At the one-shot HSE06 on r²SCAN+rVV10 orbitals and geometries level, a free-standing (111) film of 5 cation layers cut from polar orthorhombic (Pca21) ZrO2 (polar axis c, 1×2 cell, with 1 × (OH⁻ added on the positive face and H⁺ added on the negative face) per 92 Å² cell) (remark: not checked against measurements; sensitive to the arrangement of H) shows an ionisation energy minus that of the adsorbate-free film (taken from the bulk valence band edge, mean of both sides) of -0.52 eV.